Calculations on the oxidation by aqueous H₂O₂ of the Si–Si bond in silicon modeled as a Si(OH)₃–SiH₂OH cluster (with 3 extra water molecules treated explicitly, 1 mol L⁻¹ etchant, oxidation via a multistep mechanism) with DLPNO-CCSD(T)/CBS//B3LYP-D4 plus ωB97M-V/SMD solvation (remark: this method missed its lab check; the change with temperature is unreliable) yield a log10 of the Eyring rate per bond in s⁻¹ (80 °C, 1 mol/L of etchant) of -2.1.
Calculations on the oxidation of the Ge-Ge bond in the GeH₂(OH)-GeH₃ cluster (a model for germanium) by H₂O₂ in the presence of HF in aqueous medium (3 additional explicit water molecules, 1 M preassociated etchant, stepwise oxidation) with LC-ωPBE-D3(BJ)/SMD//B3LYP-D4 (remark: this method missed its lab check; the change with temperature is unreliable; ωB97M-V's barriers for Ge and SiGe are far above those from measured etch rates) yield a log10 of the Eyring rate per bond in s⁻¹ (80 °C, 1 mol/L of preassociated etchant) of -10.4.
With PBE0-D3(BJ)/SMD//B3LYP-D4, we obtain for Si–O bond cleavage in SiF₃-OAl(OH)₂(H₂O) (aluminum silicate cluster model) by OH⁻ in aqueous solution (explicit solvation by 3 further H2O, 1 mol dm⁻³ etchant, by an associative mechanism) (remark: this method missed its lab check; the change with temperature is unreliable; rough, as its top isn't a saddle; the metal has fewer neighbors than in many solids, so may react far more easily than its film; the metal may hold too few waters; forms with a further bridge, which can be much lower, were left out) a log10 of the Eyring rate per bond in s⁻¹ (80 °C, 1 mol/L of etchant) of 8.0.
With ωB97M-V/C-PCM//B3LYP-D4, we obtain for HF₂⁻ attack on SiH(SiH₃)₂-H (a cluster representing silicon) with Si–H cleavage in water (associative path, 1 extra explicit water, 1 M etchant) (remark: this method missed its lab check; rough, as its top isn't a saddle; with so few waters the barrier may be far off) a log10 of the Eyring rate per bond in s⁻¹ (25 °C, 1 mol/L of etchant) of -1.9.
Calculations on the oxidation of the germanium model compound GeH₂(GeH₃)–GeH₃ at its Ge–Ge bond by the HO₂⁻ anion in water (concerted oxidation with 4 additional explicit waters, etchant concentration 1 mol L⁻¹) with LC-ωPBE-D3(BJ)/SMD//B3LYP-D4 (remark: this method missed its lab check; the change with temperature is unreliable; ωB97M-V's barriers for Ge and SiGe are far above those from measured etch rates) yield a log10 of the Eyring rate per bond in s⁻¹ (80 °C, 1 mol/L of etchant) of -10.9.
With PBE0-D3(BJ)/SMD//B3LYP-D4, we obtain for Sc–N bond cleavage in Sc(OH)₂(H₂O)-NHSc(OH)₂(H₂O) (a cluster model of ScN) by HF together with H₃O⁺ in aqueous solution (3 more waters included explicitly, 1 mol dm⁻³ etchant with its components already associated, metal first takes up the new ligand) (remark: this method missed its lab check; the change with temperature is unreliable; the metal has fewer neighbors than in many solids, so may react far more easily than its film; the metal may hold too few waters; ωB97M-V's barriers on metals are below measured ones; forms with a further bridge, which can be much lower, were left out) a log10 of the Eyring rate per bond in s⁻¹ (80 °C, 1 mol/L of preassociated etchant) of 6.4.
With ωB97M-V/C-PCM//B3LYP-D4, we obtain for the aqueous cleavage of the Si-Si bond of SiF3-SiH(SiH3)2 (a cluster model of silicon) by HF (3 further explicit waters, etchant at 1 mol/L, associative path) (remark: this method missed its lab check; the change with temperature is unreliable; B3LYP-D4 and ωB97M-V disagree, so the saddle may be misplaced; a lower path may exist) a log10 of the Eyring rate per bond in s⁻¹ (80 °C, 1 mol/L of etchant) of -2.6.
With PBE0-D3(BJ)/SMD//B3LYP-D4, we obtain for OH⁻-induced splitting of Al(OH)₂(H₂O)-NH₂ (AlN model cluster) at its Al–N bond under aqueous conditions (hydrolysis in 1 M etchant with 3 extra explicit solvent waters) (remark: this method missed its lab check; the change with temperature is unreliable; the metal has fewer neighbors than in many solids, so may react far more easily than its film; the metal may hold too few waters; ωB97M-V's barriers on metals are below measured ones) a log10 of the Eyring rate per bond in s⁻¹ (80 °C, 1 mol/L of etchant) of 12.2.
Calculations on the aqueous oxidation of the Si-Si bond of SiF-Si at a corner of a ten-atom cage cut from silicon and capped with H, as on a (111) face (a cluster model of silicon) by peracetic acid with HF (3 additional explicit water molecules, 1 M preassociated etchant, stepwise oxidation) with ωB97M-V/C-PCM//B3LYP-D4 (remark: this method missed its lab check; the change with temperature is unreliable) yield a log10 of the Eyring rate per bond in s⁻¹ (80 °C, 1 mol/L of preassociated etchant) of -2.7.
With ωB97M-V/C-PCM//B3LYP-D4, we obtain for OH⁻-induced splitting of YCl₂(H₂O)-OY(OH)₂(H₂O) (Y₂O₃ model cluster) at its Y–O bond under aqueous conditions (hydrolysis in 1 M etchant with 3 extra explicit solvent waters) (remark: this method missed its lab check; the change with temperature is unreliable; the metal has fewer neighbors than in many solids, so may react far more easily than its film; the metal may hold too few waters; ωB97M-V's barriers on metals are below measured ones; forms with a further bridge, which can be much lower, were left out) a log10 of the Eyring rate per bond in s⁻¹ (80 °C, 1 mol/L of etchant) of 5.3.
With LC-ωPBE-D3(BJ)/SMD//B3LYP-D4, we obtain for HF₂⁻-induced splitting of Hf(OH)F₂-OHf(OH)₃ (HfO₂ model cluster) at its Hf–O bond under aqueous conditions (3 additional explicit waters, etchant concentration 1 mol/L, via initial coordination of the entering group to the metal) (remark: this method missed its lab check; the change with temperature is unreliable; the metal has fewer neighbors than in many solids, so may react far more easily than its film; the metal may hold too few waters; ωB97M-V's barriers on metals are below measured ones; forms with a further bridge, which can be much lower, were left out) a log10 of the Eyring rate per bond in s⁻¹ (80 °C, 1 mol/L of etchant) of 3.5.
Calculations on HF₂⁻-induced splitting of AlCl₂(H₂O)-NHAl(OH)₂(H₂O) (AlN model cluster) at its Al–N bond under aqueous conditions (3 additional explicit waters, etchant concentration 1 mol/L, via initial coordination of the entering group to the metal) with r²SCAN-D4/SMD//B3LYP-D4 (remark: this method missed its lab check; the change with temperature is unreliable; the metal has fewer neighbors than in many solids, so may react far more easily than its film; the metal may hold too few waters; ωB97M-V's barriers on metals are below measured ones; forms with a further bridge, which can be much lower, were left out) yield a log10 of the Eyring rate per bond in s⁻¹ (80 °C, 1 mol/L of etchant) of 5.6.